Simulation summary

Mn on Si's site in 3C-SiC in F-43m (in its lowest form at each charge) was studied in HSE06 (remark: not checked against measurements), where its (0/−1) level relative to the valence band maximum equals 1.63 eV, its pressure derivative of the (0/-1) level position above the valence-band maximum equals 13 meV/GPa and its pressure derivative of the (0/-1) level depth below the conduction-band minimum equals -15 meV/GPa.
A defect pair of a vacancy on the O sublattice and Cl substituting for O in monoclinic ZrO2 in P21/c (minimum-energy configuration at every charge state) was studied in DD-r2SCAN (remark: its two charges lie on unlike sites or axes; not checked against measurements), where its (+3/+2) level relative to the valence band maximum equals 4.16 eV, its pressure derivative of the (+3/+2) level position above the valence-band maximum equals -46 meV/GPa and its pressure derivative of the (+3/+2) level depth below the conduction-band minimum equals 48 meV/GPa.
Within r2SCAN with HSE06 band edges, Ni substituting for Al in zinc-blende AlP (remark: less sure for a partly filled d or f shell; this method missed its lab check) is found to have a (0/−1) level relative to the valence band maximum of 1.15 eV and a (0/−1) level's depth below the conduction band minimum of 1.14 eV.
Within DD-RSH-CAM, a Pt interstitial defect in sinoite (Si2ON2) (remark: a lower state may be missing; spin-orbit coupling matters here, and is left out; less sure for a partly filled d or f shell; the carriers may be the host's own; a charge may not be stable; the host's gap may be too wide; this method missed its lab check) is found to have a (−2/−4) level relative to the valence band maximum of 7.64 eV and a (−2/−4) level's depth below the conduction band minimum of 0.47 eV.
Within r2SCAN, a defect pair of a substitutional In dopant and a substitutional Ga dopant in Si (minimum-energy configuration at every charge state) is found to have a (0/−1) level relative to the valence band maximum of 0.41 eV, a pressure derivative of the (0/-1) level position above the valence-band maximum of -5 meV/GPa and a pressure derivative of the (0/-1) level depth below the conduction-band minimum of -13 meV/GPa.
Within HSE06, Ni substituting for Ge in rutile GeO2 in P42/mnm (minimum-energy configuration at every charge state) (remark: not checked against measurements) is found to have a (0/−1) level relative to the valence band maximum of 1.19 eV, a pressure derivative of the (0/-1) level position above the valence-band maximum of 29 meV/GPa and a pressure derivative of the (0/-1) level depth below the conduction-band minimum of 24 meV/GPa.
Within r2SCAN, a defect pair of a vacancy on the N sublattice and Ge substituting for Al in AlN (minimum-energy configuration at every charge state) (remark: its two charges lie on unlike sites or axes; not checked against measurements) is found to have a (+1/0) level relative to the valence band maximum of 2.91 eV, a pressure derivative of the (+1/0) level position above the valence-band maximum of 4 meV/GPa and a pressure derivative of the (+1/0) level depth below the conduction-band minimum of 39 meV/GPa.
A B interstitial defect in alpha-Ga2O3 was studied in HSE06 + a hydrogenic model with r2SCAN's band mass (remark: a lower state may be missing; the host's gap may be too narrow; this method missed its lab check), where its (+1/0) level relative to the valence band maximum equals 4.62 eV and its (+1/0) level's depth below the conduction band minimum equals 0.02 eV.
a vacancy of S beside a vacancy of S in the same plane in free-standing monolayer WSSe (Janus 2H) was studied in HSE06 (remark: depends on the cell's size; such values missed their lab check), where its (+1/0) level relative to the valence band maximum equals -0.19 eV, its (+1/0) level's depth below the conduction band minimum equals 2.43 eV and its Fermi-level position of the +1/0 charge-state transition, with the vacuum level as zero equals -6.01 eV.
O_i in amorphous In2O3 (at a site where it rests at charge 0 as a peroxide ion, with O bonded to In at 2.18 Å, In at 2.49 Å, In at 2.54 Å, and O bonded to In at 2.11 Å, In at 2.36 Å, In at 2.45 Å) was studied in HSE06 (remark: a learned potential made the glass; not checked against measurements, and a related check on crystals missed; one site in one model), where its (0/−2) level relative to the valence band maximum equals 0.92 eV.
Ni substituting for Ti in anatase (TiO2) was studied in G0W0@r2SCAN + r2SCAN relaxation energies (remark: less sure for a partly filled d or f shell; the host's gap is unsure; a doubtful quasiparticle; not converged with the cell's size; not checked against measurements), where its (+3/+2) level relative to the valence band maximum equals 0.05 eV.
free-standing single layer of 1T-SnS2 with one adsorbed copper atom was studied in dielectric-dependent range-separated hybrid r2SCAN (remark: the defect holds the carrier little better than the perfect sheet does; such values missed their lab check), where its (+2/+1) level relative to the valence band maximum equals -0.05 eV, its (+2/+1) level's depth below the conduction band minimum equals 3.63 eV and its Fermi-level position of the +2/+1 charge-state transition, with the vacuum level as zero equals -8.07 eV.
Within r2SCAN, a defect pair of a H interstitial defect and a vacancy on the Ga sublattice in GaN (minimum-energy configuration at every charge state) (remark: not checked against measurements) is found to have a (−1/−2) level relative to the valence band maximum of 1.31 eV, a pressure derivative of the (-1/-2) level position above the valence-band maximum of 2 meV/GPa and a pressure derivative of the (-1/-2) level depth below the conduction-band minimum of 34 meV/GPa.
Within r2SCAN, an extra Rh atom in hydrogenated amorphous silicon carbonitride (SiCN:H) with 39% H (mean over cells' lowest sites) (remark: not checked against measurements; the glass is a bond-switching model; inside a band) is found to have a (+3/+2) level relative to the valence band maximum of -0.62 eV and a (+2/+1) level relative to the valence band maximum of -0.50 eV.
Within HSEsol, a defect pair of a H interstitial defect and a vacancy on the Al sublattice in sapphire (Al2O3) (minimum-energy configuration at every charge state) (remark: not checked against measurements) is found to have a (−1/−2) level relative to the valence band maximum of 1.72 eV, a pressure derivative of the (-1/-2) level position above the valence-band maximum of 4 meV/GPa and a pressure derivative of the (-1/-2) level depth below the conduction-band minimum of 46 meV/GPa.
Within rev-vdW-DF2, Ti interstitial within a freestanding 2H-WSe2 monolayer (remark: the same atoms are lower as another defect; such values missed their lab check) is found to have a (+1/0) level relative to the valence band maximum of -0.02 eV, a (+1/0) level's depth below the conduction band minimum of 1.62 eV, a Fermi-level position of the +1/0 charge-state transition, with the vacuum level as zero of -5.33 eV, a (0/−1) level relative to the valence band maximum of 1.64 eV, a (0/−1) level's depth below the conduction band minimum of -0.04 eV and a Fermi-level position of the 0/-1 charge-state transition, with the vacuum level as zero of -3.67 eV.
Y substituting for Sn in rutile SnO2 in P42/mnm was studied in r2SCAN with HSE06 band edges + a polaron self-interaction correction (remark: less sure for a partly filled d or f shell; the host's gap may be too narrow; this method missed its lab check), where its (0/−1) level relative to the valence band maximum equals 0.87 eV and its (0/−1) level's depth below the conduction band minimum equals 1.98 eV.
substitutional OH on the Se site in freestanding single-layer 1T-ZrSe2 was studied in rev-vdW-DF2 (remark: such values missed their lab check), where its (+1/−1) level relative to the valence band maximum equals 0.36 eV, its (+1/−1) level's depth below the conduction band minimum equals 0.10 eV and its Fermi-level position of the +1/-1 charge-state transition, with the vacuum level as zero equals -5.40 eV.
Within HSE06, a defect pair of a vacancy on the O sublattice and P substituting for Si in quartz (SiO2) in P3221 (minimum-energy configuration at every charge state) (remark: its two charges lie on unlike sites or axes; not checked against measurements) is found to have a (+1/0) level relative to the valence band maximum of 5.42 eV, a pressure derivative of the (+1/0) level position above the valence-band maximum of 131 meV/GPa and a pressure derivative of the (+1/0) level depth below the conduction-band minimum of -26 meV/GPa.
Ga substituting for P in InP (total spin moment of 2 μB in the 0 charge state and 1 μB in the -1 charge state) was studied in HSE06 (remark: the spin is unsure), where its (0/−1) level relative to the valence band maximum equals 0.80 eV and its (0/−1) level's depth below the conduction band minimum equals 0.55 eV.
Mg on Mo's site in free-standing monolayer 2H-MoS2 was studied in rev-vdW-DF2 (remark: such values missed their lab check), where its (+1/0) level relative to the valence band maximum equals 0.00 eV, its (+1/0) level's depth below the conduction band minimum equals 1.73 eV, its Fermi-level position of the +1/0 charge-state transition, with the vacuum level as zero equals -6.16 eV, its (0/−1) level relative to the valence band maximum equals 0.93 eV, its (0/−1) level's depth below the conduction band minimum equals 0.80 eV and its Fermi-level position of the 0/-1 charge-state transition, with the vacuum level as zero equals -5.23 eV.
A Zn interstitial defect in ZrHfO4 in P-1 (ordered alloy) was studied in r2SCAN with HSE06 band edges (remark: a lower state may be missing; the host's gap may be too narrow), where its (+2/0) level relative to the valence band maximum equals 4.15 eV and its (+2/0) level's depth below the conduction band minimum equals 1.23 eV.
A C interstitial defect in GeSi3 in P-4m2 (ordered alloy) was studied in G0W0@r2SCAN + r2SCAN relaxation energies (remark: a lower state may be missing; not converged with the cell's size; not checked against measurements), where its (+1/0) level relative to the valence band maximum equals 0.26 eV.
Within HSE06, Ga substituting for Ge in zinc-blende GeSi (remark: may be too deep; not checked against measurements) is found to have a (0/−1) level relative to the valence band maximum of 0.12 eV and a (0/−1) level's depth below the conduction band minimum of 0.97 eV.
P substituting for Se in 2H-MoSe2 in P63/mmc was studied in HSE06 (remark: may be too deep; not checked against measurements), where its (0/−1) level relative to the valence band maximum equals 0.25 eV and its (0/−1) level's depth below the conduction band minimum equals 1.16 eV.
Within rev-vdW-DF2, Zn_Sn in free-standing puckered monolayer SnSe (remark: such values missed their lab check) is found to have a (0/−2) level relative to the valence band maximum of 1.28 eV, a (0/−2) level's depth below the conduction band minimum of -0.27 eV and a Fermi-level position of the 0/-2 charge-state transition, with the vacuum level as zero of -3.25 eV.
Within HSE06, Cr substituting for Mg in MgO (remark: less sure for a partly filled d or f shell; the host's gap may be too narrow; this method missed its lab check) is found to have a (+2/+1) level relative to the valence band maximum of 0.55 eV, a (+2/+1) level's depth below the conduction band minimum of 5.99 eV, a (+1/0) level relative to the valence band maximum of 4.46 eV and a (+1/0) level's depth below the conduction band minimum of 2.08 eV.
A defect pair of a H interstitial defect and Si substituting for In in CuAu-type GaInAs2 (chemically ordered alloy, most stable configuration at every charge state) was studied in HSE06 (remark: the pair may not be bound; not checked against measurements), where its (+2/0) level relative to the valence band maximum equals 0.35 eV, its pressure derivative of the (+2/0) level position above the valence-band maximum equals -49 meV/GPa and its pressure derivative of the (+2/0) level depth below the conduction-band minimum equals 153 meV/GPa.
B substituting for O in bixbyite Dy2O3 was studied in HSE06 (remark: the host's gap may be too narrow; 4f levels left out), where its (0/−1) level relative to the valence band maximum equals 4.33 eV and its (0/−1) level's depth below the conduction band minimum equals 1.14 eV.
C substituting for O in HfO2 in Pca21 (lattice site of multiplicity 4 and Wyckoff letter a, bonded to 4 Hf and 3 O, bond lengths averaging 2.33 Å) was studied in DD-RSH-CAM, where its (+4/+3) level relative to the valence band maximum equals 3.61 eV, its (+4/+3) level's depth below the conduction band minimum equals 3.50 eV, its (−1/−2) level relative to the valence band maximum equals 3.81 eV and its (−1/−2) level's depth below the conduction band minimum equals 3.30 eV.
Within dielectric-dependent range-separated hybrid r2SCAN, the in-layer In interstitial in free-standing InSe monolayer (remark: the same atoms are lower as another defect; such values missed their lab check) is found to have a (+1/0) level relative to the valence band maximum of 1.95 eV, a (+1/0) level's depth below the conduction band minimum of 1.23 eV, a Fermi-level position of the +1/0 charge-state transition, with the vacuum level as zero of -5.00 eV, a (0/−1) level relative to the valence band maximum of 2.47 eV, a (0/−1) level's depth below the conduction band minimum of 0.71 eV and a Fermi-level position of the 0/-1 charge-state transition, with the vacuum level as zero of -4.47 eV.
I substituting for S in 2H-WS2 was studied in DD-RSH-CAM (remark: a charge may not be stable; this method missed its lab check), where its (0/−1) level relative to the valence band maximum equals 1.53 eV and its (0/−1) level's depth below the conduction band minimum equals 0.09 eV.